{"formula": "Hf3N4", "sg": "Pnma", "xc": "r2SCAN", "total magnetic moment per atom [Bohr magnetons per atom]": 0.0}
{"formula": "Zr2Al3C4", "sg": "P63/mmc", "xc": "r²SCAN+rVV10", "calculated E_gap [eV]": 0.0}
{"formula": "tetragonal In2BiSe", "sg": "I41/amd", "xc": "r²SCAN+rVV10", "contribution of {001} to the surface area of the equilibrium crystal shape (ECS) [%]": 24.3}
{"formula": "Y2Pt3Cu", "sg": "P63/mmc", "case": "(10-13) surface", "xc": "r2SCAN", "γ_surf [J m⁻²]": 1.6}
{"formula": "ilmenite CdTiO3", "sg": "R-3", "xc": "r2SCAN", "self-trapped electron level depth [eV]": 0.81, "electron self-trapping energy [eV]": 0.22, "depth of the self-trapped electron level on Ti [eV]": 0.81}
{"formula": "orthorhombic Ga5Ge", "sg": "Cmmm", "xc": "r2SCAN", "total magnetic moment per atom [Bohr magnetons per atom]": 0.0}
{"formula": "rhombohedral Pd23CuSb12Te12", "sg": "R3", "xc": "r2SCAN", "bulk modulus B [GPa]": 107}
{"formula": "orthorhombic CaInI3 (010)", "sg": "Cmcm", "xc": "r²SCAN+rVV10", "γ_surf [J m⁻²]": 0.2}
{"formula": "orthorhombic Sc3HgS (101)", "sg": "Pnma", "xc": "r²SCAN+rVV10", "γ_surf [J m⁻²]": 1.4}
{"formula": "monoclinic K2Gd2Sb2Se9", "sg": "C2/m", "xc": "HSE06", "calculated direct band gap [eV]": 1.62}
{"formula": "HgBeTe2", "sg": "I-42d", "xc": "r2SCAN", "enthalpy of formation [eV atom⁻¹]": -0.3}
{"formula": "monoclinic BiAl(BO3)2", "sg": "C2", "xc": "r2SCAN", "enthalpy of formation [eV atom⁻¹]": -2.5}
{"formula": "tetragonal In2SbTe (110)", "sg": "P4/mmm", "xc": "r²SCAN+rVV10", "γ_surf [J m⁻²]": 0.4}
{"formula": "orthorhombic ordered Mg0.5Zn0.5Se", "sg": "Pmn21", "xc": "r2SCAN", "bulk modulus B [GPa]": 57}
{"formula": "tetragonal Mg24Zn4Ni3SnO32", "sg": "I4/mmm", "xc": "r²SCAN+U", "bulk modulus B [GPa]": 169}
{"formula": "hexagonal InMo3Se3 (10-10)", "sg": "P63/m", "xc": "r2SCAN", "γ_surf [J m⁻²]": 0.1}